## orthorhombic Y6InGa2 (space group Immm)
r²SCAN results
resistivity times mean free path along worst axis: 90.6 ×10⁻¹⁶ Ω m²

## orthorhombic acetic acid (C2H4O2)
r2SCAN+rVV10 shifted to the HSE06 gap results
refractive index at long wavelengths: 1.52
electronic permittivity: 2.32
refractive index at 589 nm: 1.54
birefringence at long wavelengths: 0.117
birefringence at 589 nm: 0.123
Abbe number: 68

## tetragonal Tl2TiCl5F (space group I4mm)
r2SCAN+rVV10 results
electron effective mass: 2.20 electron masses

## orthorhombic Cs2AgTaS4 (space group Fddd)
r2SCAN+rVV10 results
elastic constant (C11): 62.8 GPa
elastic constant (C12): 13.0 GPa
elastic constant (C13): 7.8 GPa
elastic constant (C22): 25.4 GPa
elastic constant (C23): 12.3 GPa
elastic constant (C33): 26.5 GPa

## cubic LiIrPbH6 (space group F-43m)
r²SCAN results
nearest neighbours (Ir–H): 1.67 Å
nearest neighbours (Li–H): 2.59 Å
nearest neighbours (Pb–H): 2.59 Å

## monoclinic CeIn3Br6 (space group P21/c)
r2SCAN+U results
magnetisation: 0.031 T

## monoclinic Rb3CuHg2F9 (space group C2/m)
r2SCAN+U results
volume: 16.8 Å³ per atom

## FeIrAl2 (space group Fm-3m)
r²SCAN results
states at Fermi level with spin-orbit coupling: 0.62 per eV per atom
cohesive energy with spin-orbit coupling: 5.17 eV/atom

## rhombohedral Na4MnPu3Se8 (space group R-3m)
r2SCAN+rVV10 results
states at the Fermi level: 0.55 per eV per atom

## BaMg5Pd2 (space group Immm)
r²SCAN results
bulk modulus: 42 GPa

## tetragonal LaCoRhGe2 (space group I-4m2)
r²SCAN results
calculated band gap: 0.00 eV

## monoclinic Rb2HgI4 (space group P21/m)
r2SCAN+rVV10 results
volume: 44.4 Å³ per atom

## Fr2Cr3Se6 (space group C2/m)
r2SCAN+rVV10 results
magnetic moment: 0.74 μB per atom

## orthorhombic Sr3Bi2O (space group Pbam)
r2SCAN+rVV10 results
plasma frequency: 0.42 eV
rms Fermi velocity: 2.11 ×10⁵ m/s
resistivity times mean free path: 636 ×10⁻¹⁶ Ω m²
lowest plasma frequency: 0.32 eV
highest plasma frequency: 0.49 eV
resistivity times mean free path along best axis: 526 ×10⁻¹⁶ Ω m²

## monoclinic SrThBr6 (space group C2/m)
r2SCAN+rVV10 results
calculated band gap: 4.30 eV

## tetragonal RhCu2Zn5 (space group I4/mmm)
r²SCAN results
shear modulus: 54.5 GPa
Young's modulus: 145 GPa
Poisson ratio: 0.33
density: 8.93 g/cm³
hydrostatic bulk modulus: 143 GPa
universal anisotropy index: 2.4